{"compound": "3C-SiC", "space_group": "F-43m", "system": "O on C's site next to a vacancy of Si, 3C polytype, charge +1, spin 3/2, about C3v symmetry, nucleus: Si with 4 C at 1.85 to 1.89 Å, 1.85 Å from the atom with the most spin, mean of 3 alike", "method": "hybrid DFT (HSE06)", "remark": "a state with opposed spins is lower; not HSE06's ground state", "Voronoi spin population of the atom [electrons]": 0.009, "PAW-sphere s spin population of the atom [electrons]": -0.004, "N_p↑ − N_p↓ in the atom's PAW sphere [electrons]": -0.009, "d-projected spin magnetization within the atom's PAW sphere [electrons]": 0.012}
{"compound": "interstitial H in amorphous In-Ga-O with an In/Ga atomic ratio of 1/1", "system": "180-atom supercell, sample 7", "method": "HISS", "remark": "a learned potential made the glass; the activation energy is too high, to judge by measurements", "E_m (long-range, from the deepest site), q = +1 [eV]": 1.90}
{"compound": "Ru in place of one Si atom in the top plane of the Si-terminated PtSi(011) surface", "system": "axes b < a < c, Ru relaxes off the site", "method": "rev-vdW-DF2", "remark": "this method missed its lab check on pure metals", "Ru_Si defect formation energy with chemical potentials from solid Ru and solid Si [eV]": 2.36, "impurity segregation energy, E(this site) − E(same site type 5.1 Å deep) [eV]": -0.37}
{"compound": "alpha-quartz SiO2", "system": "F atom occupying an O lattice site (F(O)), spin magnetic moments of 1 and 0 μB in charge states 0 and -1, respectively, metastable in charge state 0", "method": "HISS", "remark": "one charge is never the lowest (negative U); it has rearranged away from the named sites; such values missed their lab check", "structural relaxation energy of the q = 0 state from the atomic positions of the q = -1 state [eV]": 3.04, "structural relaxation energy of the q = -1 state from the atomic positions of the q = 0 state [eV]": 3.25}
{"compound": "silicon at the coincidence-lattice interface of copper (111) with the tantalum-terminated (0001) face of WC-type TaN", "system": "Γ = 1/0.66 atoms/nm², 4:3 interface supercell, twisted by 30°, TaN lattice strained -0.6% and -0.6%", "method": "RPBE", "remark": "the same calculation in r2SCAN missed its lab check; an idealized interface, with no sites tried inside the TaN; the conductor would break within itself first", "change in ideal work of separation per segregant atom, Rice-Wang thermodynamic model, segregant on the TaN fracture surface (negative if embrittling) [eV]": -0.03}
{"compound": "aqueous cleavage of the Si-O bond of Si(OH)-O at a bridgehead of the cage Si(OSiH2O)3SiH (a cluster model of SiO2) by OH⁻", "system": "associative attack at 1 molar etchant, with 3 more water molecules included explicitly", "method": "ωB97M-V/C-PCM//B3LYP-D4", "remark": "this method missed its lab check", "Gibbs free energy of activation ΔG‡ at 25 °C for the greatest climb from the reactants or any previously reached minimum [kJ/mol]": 57.5, "log₁₀(k_TST/s⁻¹) per bond (25 °C, [etchant] = 1 M)": 2.7}
{"compound": "free-standing ZrO2 slab (parent phase: monoclinic P21/c, orientation: (001), cation layers: 6)", "system": "adsorbate density 1 H2O/27 Å² on each face", "method": "r²SCAN+rVV10", "remark": "not checked against measurements", "average bond distance in metal layer 1 counting inward from the surface (mean of top and bottom) [angstrom]": 2.125, "average bond distance in metal layer 2 counting inward from the surface (mean of top and bottom) [angstrom]": 2.141, "average bond distance in metal layer 3 counting inward from the surface (mean of top and bottom) [angstrom]": 2.143}
{"compound": "gas-phase dissociation GaMe(SH)⁺ → GaMe⁺ + SH", "method": "ωB97M-V//ωB97X-D3(BJ)", "remark": "not checked against measurements", "0 K dissociation energy [eV]": 3.21}